Calculated properties

We ran HSE06-D3(BJ)//r2SCAN+rVV10 on the reaction C4H10O3P* + H* → C4H10 + HO3P* at a full inhibitor layer of butylphosphonic acid (bound by BuPO3H2 + OH* → PC4H10O3* + H2O; 3.3 per nm²) on amorphous HfO2 with 6.7 OH/nm² (simulation cell cross-section 1.19 nm²) (remark: r2SCAN+rVV10 missed its lab check on layers' densities and losses; one patch of a glass that a learned potential made; other bonds change too) and found that its Ea is 3.73 eV, its E_rxn, adsorbed final state is 2.65 eV, its E_rxn, separated final state is 3.21 eV and its by-product desorption energy is 0.56 eV.

We ran r2SCAN+rVV10 on the reaction NH2* + H* → NH3(g) (recombinative desorption) at two neighbouring top atoms (Ga-NH2 and Ga-H) on H/In0.25Ga0.75N(0001), with the reaction site excluded from the H coverage (θ(H) = 3/4, in-plane cell area 1.11 nm²) (remark: this method missed its lab check on barriers; one random arrangement of the alloy) and found that its Ea is 1.37 eV, its ΔE‡_rev (adsorbed products) is 0.49 eV and its effective energy barrier including the desorption step (largest climb from any state to any later state) is 2.63 eV.

When the reaction O-H* + Ru(PhEt)(Et-chd) → O-Ru(Et-chd)(PhEt·H)* (Ru(PhEt)(Et-chd) = (1-ethyl-1,4-cyclohexadiene)(ethylbenzene)ruthenium) on Cu2O(100) slab with 5.6 bridge-bonded OH per nm² (native Cu oxide model) (simulation cell cross-section 1.43 nm²) is calculated with HSE06-D3(BJ)//r2SCAN+rVV10 (remark: r2SCAN+rVV10 missed its lab check on barriers; a lower path may exist; crowded by its periodic images), the Ea from the adsorbed state is 1.99 eV.

When the reaction O-H* + Ru(acac)3 → O-Ru(acac)2* + Hacac (Ru(acac)3 = tris(acetylacetonato)ruthenium) at a full inhibitor layer of (dimethylamino)trimethylsilane (bound by SiMe3(NMe2) + H* → SiC3H9* + C2H7N; 0.7 per nm²) on methylated amorphous SiO2 as a model for SiOCH, with 2.8 Si–CH3 nm⁻² and 1.4 OH nm⁻² (simulation cell cross-section 1.45 nm²) is calculated with optB88-vdW//r2SCAN+rVV10 (remark: not checked against measurements; an unconfirmed saddle; crowded by its periodic images; one patch of a glass that a learned potential made; the slab may have a lower form), the Ea from the adsorbed state is 1.73 eV.

We ran r2SCAN+rVV10 on the reaction Ti-O + H2O → Ti-OH + H-O of one molecule with one Ti-O bond in non-crystalline TiO2 (one bond chosen as representative, 1.77 Å long, coordination 6 O at the attacked Ti and 2 Ti at the leaving O, angle at that O 155°) (remark: barely checked against measurements; a learned potential made the glass; other bonds change too; probably about 0.2 eV too low, to judge by coupled cluster on molecules; the search is unsure in glasses with a metal; includes the molecule's move from another atom, where it may react more easily; the attacked bond doesn't fully break) and found that its Ea (from the molecule's lowest state next to the bond) is 0.84 eV.

When the reaction SiH2Cl2(g) → SiH2Cl* + Cl* (dissociative adsorption) at two bonded surface atoms (bare Si and bare Si) on Si(110) with H termination away from the reaction site (periodic surface cell, 1.25 nm²) is calculated with RPBE//r2SCAN+rVV10 (remark: r2SCAN+rVV10 missed its lab check on barriers), the activation barrier from the adsorbed state is 0.11 eV, the transition-state energy relative to the separated reactants is 0.33 eV, the reverse activation barrier Ea(rev) is 1.66 eV and the energetic span of the reaction path (largest rise from any state to a later one) is 0.33 eV.

We ran ωB97M-V//r2SCAN+rVV10 with a CCSD(T) cluster correction on the reaction GeH3* → GeH* + H2(g) (elimination from an adsorbed fragment; the group's H leaves with one of its own H atoms) at the two atoms of one dimer (Ge-GeH3 and Ge-H) on otherwise H-terminated Si(001)-(2×1) (periodic surface cell, 2.36 nm²) (remark: not checked against measurements; a lower path may exist) and found that its Ea is 2.00 eV and its ΔE‡_rev (adsorbed products) is 0.59 eV.

When the reaction N-SiH2(NEt2)* + NH2 → N-SiH(NEt2)* + NH3 (hydrogen abstraction by a radical; following N-H* + SiH2(NEt2)2 → N-SiH2(NEt2)* + HNEt2; the grafted Si is bonded to one NH of the surface) on β-Si3N4(0001) with 6.0 NH2 and 6.0 NH per nm² (1.50 nm² cell) is calculated with rev-vdW-DF2//r2SCAN+rVV10 (remark: not checked against measurements), the Ea (from the adsorbed state) is -0.07 eV, the transition-state energy relative to the separated reactants is -0.39 eV, the ΔE‡_rev (adsorbed products → TS) is 0.94 eV and the overall Ea (max. rise from any state to a later state, incl. desorption) is 0.33 eV.